Calculated properties

1. Ge7C (space group P3m1): revPBE (remark: doubtful: it includes the strain energy of another functional's geometry) formation energy from the elements 0.36 eV per atom
2. trigonal SnSi3C2Ge2 (space group P3m1): GFN1-xTB (tight binding) N(E) within ~0.2 eV of EF 0.222 states/eV per atom, single-crystal elastic constant C11 189.2 GPa, single-crystal elastic constant C12 121.0 GPa, single-crystal elastic constant C13 25.12 GPa, single-crystal elastic constant C33 126.4 GPa, single-crystal elastic constant C44 -6.06 GPa
3. monoclinic PtPd2NiSi4 (space group Pm): DFT (PBEsol) N(E) within ~0.2 eV of EF 0.268 states/eV per atom
4. monoclinic SiSn (space group Cm): SCAN N(E) within ~0.2 eV of EF 0.033 states/eV per atom